First-principles data

compound	symmetry	functional	transverse acoustic velocity v_T in polycrystalline form [km/s]	Debye temperature Θ_D from the average sound velocity [K]
CsCaI3	Cmcm	HSE06	1.286	119.5
ordered ZnSn0.5Si0.5AsP	P1, triclinic	MACE-MPA-0 (machine-learned potential)	2.679	314.6
HgAg2GeTeSSe2	P1, triclinic	MACE-MPA-0 (machine-learned potential)	1.215	133.8
ordered Mg0.5Hg0.5S0.5Se0.25Te0.25	Cm, monoclinic	MACE-MPA-0 (machine-learned potential)	1.669	182.2
Na2Li4PSb	Pmm2	optPBE-vdW	2.621	314.4
ordered In0.5Ga0.5BN2	I-42m, tetragonal	PBEsol	4.846	766.8
Pb3Sn2GeTe6	P1, triclinic	r²SCAN	1.581	161.8
Al2STe2	Imm2, orthorhombic	r²SCAN	2.152	229.1
Sr3Ca3Co2CuAl3	Cm	SevenNet-0 (machine-learned potential)	1.596	171.7
Hg6S2TeSe3	P1, triclinic	Stillinger-Weber (force field)	1.552	171.1
Al3Ir3Zr2HfMg3	Imm2, orthorhombic	PBEsol	2.653	348.6
Pt2AgAu5	I4/mmm	PET-OMAD-S (machine-learned potential)	1.314	175.0